crystal  case  functional  remark  result
In0.5Al0.5As grown pseudomorphically on In0.5Ga0.5As(001)  As atom (bonded to 2 Al at 2.48 Å and 2 In at 2.62 Å; 2.2 Å into the In0.5Al0.5As from the interface) in a stack  HSE06 ΔSCF  atoms' shifts narrowly missed their lab check; one small model of the interface; the alloy is an ordered stand-in; includes this model's interface dipole  core-level As 3d binding-energy shift (relative to the mean line inside the In0.5Ga0.5As) -0.05 eV
gallium monoarsenide  Si–H complex (Si_Ga–H_i), charge 0, atom: As with 1 Si at 2.39 Å and 3 Ga at 2.46 to 2.47 Å, 2.4 Å from the defect  r²SCAN ΔSCF  such values missed their lab check; one k-point can split like atoms by about 0.3 eV  core-level As 3d binding-energy shift (relative to the perfect crystal) 0.14 eV; initial-state part of the As 3d shift (relative to the perfect crystal) 0.15 eV; final-state (screening) part of the As 3d shift (relative to the perfect crystal) -0.01 eV